With r²SCAN, we obtain for a Ga vacancy with added H near the interface of amorphous SiO2 on amorphous InGaZnO4 (model 2) (a-InGaZnO$_{4}$ side of interface 1, d = 2.4 Å) (remark: one site in one model; this method missed its lab check) a d(O-H), q = +2 of 0.987 angstrom, a ν̃_harm(O-H), charge state +2 of 3349 1/cm, an O-H stretch wavenumber with anharmonic correction, charge +2 of 3059 1/cm, a harmonic ν̃(O–D) for defect charge +2 of 2438 1/cm and an anharmonically corrected O-D stretch wavenumber for charge state +2 of 2286 1/cm.